Task: estimate the r2SCAN+rVV10 shifted to the HSE06 gap result for C11H17N5O (P-1).
Answer: index of refraction at 41° to the b-axis for a wavelength of 589 nm 1.60, refractive index at 589 nm nearly normal to the ab plane 1.66 and refractive index n at 40° from [100] (λ = 589 nm) 1.71

Task: estimate the r2SCAN+rVV10 shifted to the HSE06 gap result for monoclinic NbOCl2 (C2).
Answer: refractive index n at 589 nm for polarisation normal to (100) 2.11, refractive index n along [010] at λ = 589 nm 2.38 and c-axis refractive index at 589 nm 2.84

Task: estimate the r2SCAN shifted to the HSE06 gap result for HgZn2S3 (Fdd2).
Answer: RI at 589 nm (along a) 2.77, refractive index n along [010] at λ = 589 nm 2.72 and c-axis refractive index at 589 nm 2.72

Q: What does r2SCAN shifted to the HSE06 gap give for karrooite (Ti2MgO5) (Cmcm)?
A: The RI at 589 nm (along a) is 2.16, the refractive index n along [010] at λ = 589 nm is 2.20 and the c-axis refractive index at 589 nm is 2.10.
Experimentally, it has a refractive index of 2.11 (at 589 nm, least principal value) and a refractive index of 2.19 (at 589 nm, middle principal value).